| formula | symmetry | functional | remark | enthalpy of formation [eV/atom] | measured |
|---|---|---|---|---|---|
| rhombohedral Ca2O6SeZn | R-3 | LDA | doubtful: it includes the strain energy of another functional's geometry | -2.16 | - |
| Ta2Ir5Fe | Amm2 | r²SCAN | doubtful: it includes the strain energy of another functional's geometry | -0.57 | - |
| orthorhombic CdO4Se | Pmn21 | MACE-MPA-0 (machine-learned potential) | - | -1.02 | CdO4Se (phase not stated): formation enthalpy = -634.12 kJ/mol (298.15 K, solution calorimetry) |
| tetragonal InIr2Nb2 | P4/mbm | MACE-MPA-0 (machine-learned potential) | - | -0.37 | - |